DFT results

Task: estimate the RPBE result for Si substituting for Cu at the Σ5 (310)[001] symmetric tilt grain boundary in θ-CuAl2 (A = 0.91 nm² per solute) (remark: not checked against measurements).
Answer: ΔE_seg for the lowest-energy segregation site, bulk CuAl2 substitutional reference (negative = attractive) 0.01 eV

Q: What does r2SCAN give for Al substituting for Cu at the metastable form of the coincidence interface of Al-terminated θ-CuAl2(001) with Ta-terminated WC-type TaN(0001) (substituting for Cu 3.6 Å from the interface plane, one antisite atom per 1.08 nm², matched at 3:15 surface cells, rotated by 15°, TaN strained by 0.1% and -3.7%) (remark: not checked against measurements; an idealized interface, with no sites tried inside the TaN; the clean interface may be only metastable; the antisite atom relaxes over 1 Å off that site)?
A: The energy of the segregated solute minus that of the solute on a substitutional site in bulk CuAl2 is 0.04 eV.